Calculated properties

| Crystal | Symmetry | Method | Result |
|---|---|---|---|
| CoSnTeO6 | P-31c | r²SCAN+U | m$_{h}$* (ab plane) 5.7 m_0; hole effective mass along c 14 m_0 |
| TiVO4 | Pm | r²SCAN+U | hole effective mass along [010] 1.8 m_0; hole effective mass at 5 degrees from the crystallographic c direction 8.2 m_0; hole effective mass m$_{h}$* at 5° from the (100) normal 40 m_0 |
| NiCO$_{3}$ | Pnma, #62 | r²SCAN+U | hole effective mass along [010] 3.4 m_0; hole effective mass along c 3.7 m_0; hole effective mass along the a axis 4.0 m_0 |
| SrMnTaO$_{5}$ | C2/c, #15 | r²SCAN+U | m$_{h}$ at 16° to the (001) plane normal 1.9 m_0; hole effective mass along [010] 8.5 m_0; effective mass of holes at 16° to the a-axis 12 m_0 |
| SrTaO$_{2}$N | Pmn2$_{1}$, #31 | r2SCAN meta-GGA | hole effective mass along c 0.36 m_0; hole effective mass along [010] 1.4 m_0; hole effective mass along the a axis 38 m_0 |
| Tl$_{2}$PbRuF$_{8}$ | P2/m, #10 | r2SCAN meta-GGA | hole effective mass along [010] 1.3 m_0 |
| BiAsO4 | Pmn21 | r2SCAN meta-GGA | hole effective mass along [010] 0.71 m_0; hole effective mass along the a axis 0.72 m_0; hole effective mass along c 1.8 m_0 |
| Ho2Se3 | Fddd | r²SCAN+rVV10 | hole effective mass along [010] 0.74 m_0; hole effective mass along the a axis 0.79 m_0; hole effective mass along c 0.90 m_0 |
| Zn$_{2}$AsI | I$\bar{4}$2d, #122 | r²SCAN+rVV10 | m$_{h}$* (ab plane) 0.52 m_0; hole effective mass along c 0.78 m_0 |
| K2PtCl6 | I4/m | r²SCAN+rVV10 | m$_{h}$* (ab plane) 2.2 m_0; hole effective mass along c 3.9 m_0 |
| Ge$_{4}$SeS$_{3}$ | Pm, #6 | r²SCAN+rVV10 | hole effective mass along the a axis 0.26 m_0; hole effective mass along [010] 0.32 m_0; hole effective mass along c 5.2 m_0 |
| C28H32B2N8O2S4U | P-1 | r²SCAN+rVV10 | hole mass 3° off [1$\bar{1}$0] 1.1 m_0; hole mass 11° off [110] 15 m_0 |